First-principles data

Formula & Symmetry & System & Functional & Remark & Surface formation energy [J m-2] \\
\hline
scandium oxide Sc2O & I41/amd, No. 141 & (110) surface, t_film = 10.8 Å & HSE06 & doubtful: it includes the strain energy of another functional's geometry & 1.69 \\
In-Ga-Al compound InGa4Al & C2/m, No. 12 & (100) surface, t_film = 13.5 Å & mBEEF & doubtful: it includes the strain energy of another functional's geometry & 0.48 \\
Ca-Ir-Zn compound CaIr2Zn4 & I4/mmm, No. 139 & (101) surface, t_film = 8.2 Å & LDA & doubtful: it includes the strain energy of another functional's geometry & 2.20 \\
(001)-oriented Ag2 F8 Sb1 surface & C2/m, No. 12 & t_film = 8.8 Å & SevenNet-l3i5 (machine-learned potential) & - & 0.06 \\
TaMoN2 & P-6m2 & (11-20) surface, 4.3 Å film & r2SCAN+SOC & - & 2.73 \\
MgCu3Zn2 & P63/mmc & (10-10) surface, 7.2 Å film & PET-OMat-S (machine-learned potential) & - & 1.31 \\
Hf5Zn & Cmmm & (010) surface, 6.5 Å film & PET-OMat-S (machine-learned potential) & - & 1.76 \\
(100)-oriented Au2 Ge1 Sb1 surface & Pmmn, No. 59 & t_film = 12.5 Å & rev-vdW-DF2 & doubtful: it includes the strain energy of another functional's geometry & 0.78 \\